Computed values

* single F-for-O substitution in amorphous-phase In₂O₃, n-type limit (EF at the CBM), ½F₂ and ½O₂ reservoirs, O site with pre-defect bonds to In of 2.12, 2.15, 2.17 and 2.47 Å: r²SCAN (remark: a learned potential made the glass; not checked against measurements; one site in one model; includes a lasting rearrangement of the glass) formation energy (charge +1) -1.95 eV
* Si0.5Ge0.5(100)-(2×1), with one F on each dimer atom, etch step (*Si)GeF3 + *Ge-F → *Si + *Ge + GeF4(g) (GeF4 leaving, with a neighbour's F; once the site has reacted with 2 F2), at the Ge that starts bonded to F at 1.70, F at 1.76, F at 1.76, F at 2.27 and Si at 2.37 Å, whose 2.37 Å bond breaks, 1.22 nm² cell: r²SCAN+rVV10 (remark: one random arrangement of the alloy; the saddle covers only a later part of the step) change in the cell's outward dipole (at the transition state, from the surface before the step) 0.06 e Å, Hirshfeld charge of the reacting Si atom (at the transition state) -0.06 e, Hirshfeld charge of the reacting F atom (at the transition state) -0.19 e
* amorphous In-Ga-O with In:Ga = 1:1, Ga atom (bonded to 4 O; 3.03 Å from the defect) at an O vacancy with one H 2.6 Å away (charge -1; as H on metal; the missing O was bonded to 2 In and 1 Ga; the metals nearest to the vacant site are Ga at 1.6 Å, In at 1.9 Å, In at 2.0 Å, Ga at 3.6 Å and In at 3.7 Å): r²SCAN (remark: such values missed their lab check; a learned potential made the glass; metals trap two of the electrons, and in HSE06 such forms are almost never as stable as charge +1) quadrupole coupling C_Q of ⁷¹Ga -8.2 MHz, field-gradient asymmetry η 0.55
* nitrogen ingress at the (110) face of copper, 1.8 N/nm², most stable surface site → most stable subsurface site within the top 2.15 Å: RPBE on rescaled rev-vdW-DF2 geometries (remark: the same calculation in rev-vdW-DF2 missed its lab check) overall barrier (without zero-point energy) 0.63 eV
* exchange reaction CoCl₂(g) + Si₂H₆(g) → CoHCl(g) + SiH₃SiH₂Cl(g): transition-state theory with Eckart tunneling on r²SCAN-D4//ωB97X-D3(BJ) (remark: not checked against measurements) log10 of the rate constant in cm³ molecule⁻¹ s⁻¹ (100 °C, high-pressure limit) -19.8, log10 of the rate constant in cm³ molecule⁻¹ s⁻¹ (200 °C, high-pressure limit) -17.7, log10 of the rate constant in cm³ molecule⁻¹ s⁻¹ (300 °C, high-pressure limit) -16.8, log10 of the rate constant in cm³ molecule⁻¹ s⁻¹ (400 °C, high-pressure limit) -16.2
* Os adatom on W(110): r²SCAN+rVV10 (remark: this method missed its lab check on metal adatoms) adsorption energy from the free atom (negative if bound) -7.951 eV
* zinc-blende AlP (F-43m), Liᵢ: HSE (remark: a lower state may be missing; this method missed its lab check) highest stable charge 1 e, lowest stable charge 0.00 e
* wurtzite Al₀.₆₇Sc₀.₃₃N(0001) film sandwiched between two Mo(110) electrodes under short-circuit boundary conditions, 8 cation planes thick, ordered alloy with zigzag chains of the rarer cation, bcc Mo strained to fit the film, abrupt single-domain model, polarized from bottom to top, with one N moved from the film's outermost layer into the electrode at the bottom interface, one per 83 Å², neutral cell, planes counted from the interface that the polarization points away from: r²SCAN+rVV10 (remark: not checked against measurements) defect-induced band shift relative to the Fermi level in cation plane 1 -0.04 eV, defect-induced band shift relative to the Fermi level in cation plane 2 0.03 eV, defect-induced band shift relative to the Fermi level in cation plane 3 0.06 eV, defect-induced band shift relative to the Fermi level in cation plane 4 0.05 eV, defect-induced band shift relative to the Fermi level in cation plane 5 0.03 eV, defect-induced band shift relative to the Fermi level in cation plane 6 0.02 eV
* β-Si₃N₄(0001) with 6.0 × 10^14 cm⁻² NH₂ and 6.0 × 10^14 cm⁻² NH, etch step (*N)2(*NH)SiF + HF(g) + NH3(g) → (*N)(*NH)SiF2 + *NH + NH3(g) (HF breaking the Si-N back bond (to *N), with NH3 as the proton's relay), A = 1.50 nm² per surface cell: r²SCAN+rVV10 (remark: this method missed its lab check on barriers; a better way to the gas may need less; a higher saddle may lie on the way; the saddle covers only a later part of the step) overall barrier (largest rise from any state to a later one, desorption included) 1.26 eV
* amorphous In-Ga-Zn oxide (In:Ga:Zn = 1:3:2), O atom (neighbours Ga at 1.88 Å (which has 5 O), Ga at 2.01 Å (5 O), Ga at 2.03 Å (5 O), Zn at 2.18 Å (5 O)), defect-free, quenched sample 7, 1 eV broadening, energy scale calibrated to ZnO's measured peak: r²SCAN with half a core hole (remark: such values missed their lab check; a learned potential made the glass) onset of the O K-edge absorption (where the cross-section reaches 0.25 Mb) 532.85 eV, centroid of the O K-edge absorption (over 528 to 548 eV) 539.44 eV, peak energy of the O K-edge absorption (1st of 2 peaks) 534.7 eV, peak energy of the O K-edge absorption (2nd of 2 peaks) 541.6 eV
* InAlP2 (P-4m2) with Mg on 6.25% of the Al sites (6.8×10²⁰ cm⁻³), ordered alloy, periodic array of neutral dopants, at the undoped r2SCAN lattice, no spin-orbit coupling: TASK on r²SCAN geometries (remark: not checked against measurements) Fermi level below the valence band edge (undoped host with as many holes in jellium) 0.218 eV
* La,F-codoped polar orthorhombic ZrO₂ (Pca2₁) with La on 6.25% of cation sites and F on 3.12% of anion sites, zero stress, single Zr₃₀La₂O₆₂F₂ SQS, homogeneous polarization switching via Pbcm, O ions crossing the cation planes: r²SCAN (remark: the same calculation in r2SCAN+rVV10 missed its lab check; real films switch at far lower fields) intrinsic coercive field from the path's steepest slope (forward) 14.7 MV/cm, intrinsic coercive field from the path's steepest slope (backward) 14.1 MV/cm
* bare Pd(111), Cl atom (in Cl3Si; bonded to Si, and to Pd of the surface) of reacted SiHCl3 (split into Cl3Si (on Pd) and H (on Pd)), coverage 0.95 per nm²: r²SCAN ΔSCF on r²SCAN+rVV10 geometries (remark: not checked against measurements; other products may be lower) core-level Cl 2p3/2 binding-energy shift (relative to Cl bonded to Si in gaseous SiHCl3, after adding the adsorbate-free surface's work function) -3.13 eV, initial-state part of the Cl 2p3/2 shift (relative to Cl bonded to Si in gaseous SiHCl3, after adding the adsorbate-free surface's work function) 0.11 eV, final-state (screening) part of the Cl 2p3/2 shift (relative to Cl bonded to Si in gaseous SiHCl3, after adding the adsorbate-free surface's work function) -3.24 eV
* gaseous SeMe(NHMe), name: methyl(methylamido)selenium: binary-encounter-Bethe (BEB) theory on G0W0 levels//ωB97X-D3(BJ) (remark: not checked against measurements) total electron-impact ionization cross section at 10 eV 0.462 Å², total electron-impact ionization cross section at 12 eV 1.29 Å², total electron-impact ionization cross section at 15 eV 2.76 Å², total electron-impact ionization cross section at 20 eV 5.78 Å², total electron-impact ionization cross section at 30 eV 9.94 Å², total electron-impact ionization cross section at 50 eV 13.1 Å²
* Al3Sc (Pm-3m), L12 structure, in compression along [100], other stresses relaxed: r²SCAN transverse strain (along [010], at 0.8% compressive strain) 0.1 %, transverse strain (along [010], at 2% compressive strain) 0.4 %, transverse strain (along [010], at 4% compressive strain) 0.8 %, transverse strain (along [010], at 6% compressive strain) 1.3 %, transverse strain (along [010], at 8% compressive strain) 2.0 %, transverse strain (along [010], at 10% compressive strain) 2.8 %
* clean Ir(111) surface, N atom (in C6H18N3Ti; bonded to 2 C and Ti) of the adsorbed product of the step Ti(NMe2)4 → Ti(NMe2)3* + NMe2*, at a coverage of 0.98/nm²: PBEsol ΔSCF on r²SCAN+rVV10 geometries (remark: its lab check passed, but had no case like this; the product may have lower forms; the hole is probably overscreened in this small cell) core-level N 1s binding energy (from the Fermi level, calibrated to one measured line) 397.94 eV